r2SCAN with semicore states run on amorphous InGaZnO4 of low density (5.24 g/cm³), O atom (bonded to 1 In and 2 Ga at 1.87 to 2.23 Å), defect-free, quenched sample 1 (remark: such values missed their lab check; a learned potential made the glass) finished: C_Q (e²qQ/h) of ¹⁷O = 5.57 MHz
LAK on r2SCAN geometries run on amorphous In-Ga-Zn oxide (In:Ga:Zn = 2:1:2), O atom (bonded to 2 Ga and 1 Zn; 2.85 Å from the defect) at an O vacancy holding one H (charge +1; as H on metal; the missing O was bonded to 2 Ga and 1 Zn; nearest metals Ga at 1.8 Å, Zn at 2.1 Å, Ga at 2.3 Å, Zn at 2.9 Å and In at 3.2 Å) (remark: such values missed their lab check; a learned potential made the glass) finished: C_Q (e²qQ/h) of ¹⁷O = 5.26 MHz